DFT results

Reacted CF3COOH (turned into C2H2F3O2 (with H from the slab, on Ru)) on Ru(0001), with a full layer of H in fcc hollows (coverage 0.99 per nm²) was studied in r2SCAN on r2SCAN+rVV10 geometries (remark: other products may be lower), where its work function of the adsorbate-covered surface equals 5.14 eV.